| formula | case | theory | remark | Hf 4f7/2 binding energy (referenced to the vacuum level of the adsorbate-free surface, calibrated to one measured line) [eV] |
|---|---|---|---|---|
| aminated m-HfO₂(001) surface with bridging NH₂ and bridging OH coverages of 3.8 and 3.8 nm⁻², respectively | surface Hf atom (bonded to 5 O and N, and to F of the adsorbate; 1.3 Å below the adsorbate-free surface's top heavy atom) beside reacted F2 (split into F (on N) and F (on Hf)), coverage 0.95 per nm² | PBEsol ΔSCF on r2SCAN+rVV10 geometries | its lab check passed, but had no case like this; the surface is metastable, as it has a lower form; its calibration, in a metal, may not carry over; other products may be lower; less sure for a transition metal in a compound | 20.50 |
| α-cristobalite SiO2(101) with 4.9 single silanols per nm² | Hf atom (in a molecule with no bond to the surface; bonded to 2 Cl and 10 C) of intact adsorbed HfCp2Cl2, coverage 0.61 per nm² | PBEsol ΔSCF on r2SCAN+rVV10 geometries | its lab check passed, but had no case like this; its calibration, in a metal, may not carry over; less sure for a transition metal in a compound | 22.00 |